formula  symmetry  system  method  average P–O bond length over 3 bonds to the defect P [Å]
alpha-Al2O3  R-3c  P on Al's site, charge -1, C3 symmetry  RPBE at r2SCAN's lattice  1.901